At the r2SCAN meta-GGA level, NaYO₂ (P6₃/mmc, no. 194) shows a total magnetic moment per atom of 0.0 Bohr magnetons per atom.
At the r2SCAN+D4 level, Li₂Bi₂SiTe₅ (P1, no. 1) shows a total magnetic moment per atom of 0.0 Bohr magnetons per atom.